formula & space group & case & method & remark & result \\
\hline
Li2MnSnO4 & P41 & - & r2SCAN+U & - & G 52 GPa; Young's modulus of elasticity 133 GPa \\
FeRh2Zn & P4/mmm & (001) surface & r2SCAN & - & surface energy per unit area 2.03 J/m2 \\
ZnZrO3 & R3c & - & r2SCAN & - & ρ_calc 5.81 g cm⁻³; E_compound − E_competing phases 87 meV/atom; cohesive energy per atom 5.95 eV atom⁻¹ \\
TaRe4C3 & P-6m2 & - & r2SCAN & - & bulk modulus K 391 GPa \\
BaLaCuO2(BO3) & P4bm & (100) surface, on: cation & r2SCAN & with the H2O split & adsorption energy E_ads of H2O on a surface metal or metalloid cation -2.03 eV; E_ads(CO) − E_ads(H2O) on a metal or metalloid ion 1.41 eV \\
lambda-NdBO3(101) slab & - & against: SiC & r2SCAN & 4f levels left out & ionisation energy I at the semilocal level 5.98 eV; semi-local DFT electron affinity (EA) 0.72 eV \\
Cr2MnC2 & Cmcm & - & PBEsol & the magnetic order is undecided & max. atomic moment 0.45 μB; saturation magnetization 0.15 T; spin polarization ratio at the Fermi energy (absolute value) 9 %; energy of the lowest non-ferromagnetic order relative to the ferromagnetic state 3 meV per magnetic atom \\
ordered Cd0.5Zn0.5GeO3 & C2/c & - & HSE06 & - & calculated energy band gap 3.51 eV \\
LaSc18Hf5N24 & I4/mmm & - & r2SCAN & - & γ (most stable face and termination) 0.89 J/m2; work function of the most stable termination of the lowest-energy surface 1.30 eV \\
Cu3PSe3S & Pmn21 & - & r2SCAN & - & cell volume per atom 19.5 A^3/atom \\
Hf2ZrSn2N2 & P63/mmc & - & r2SCAN & - & cell volume per atom 16.6 A^3/atom \\
Th4AgHg & I422 & - & r2SCAN+rVV10 & - & bulk modulus K 77 GPa \\
RbTlCa2Re2O10 & P4/nmm & - & r2SCAN & - & cell volume per atom 18.9 A^3/atom \\
Mo3O8 & P21/m & - & r2SCAN+U & - & bulk modulus K 113 GPa \\
Ag4InNbS6 & P3 & - & r2SCAN & - & formation energy per atom -0.49 eV atom⁻¹ \\
cubic antiperovskite La3AlN & - & - & PBEsol & - & formation energy per atom -0.79 eV atom⁻¹ \\